[MACE-MPA-0 (machine-learned potential)] CuNi5Sb2 (R3m), R3m order with 75% unlike pairs: volume = 13.4 Å³/atom
[rSCAN] ordered Hf1.5Zr0.5Sb2O (Amm2): theoretical E_g = 0.00 eV
[rVV10] C4Te6 (P21/c), at 4 GPa (remark: without LO-TO splitting): highest phonon wavenumber at q = 0 (without LO–TO splitting) = 1396 1/cm
[LDA] NbAg3SeTe3 (Ima2), Cm order with 42% unlike pairs: hole effective mass (harmonic mean over directions) = 0.527 mₑ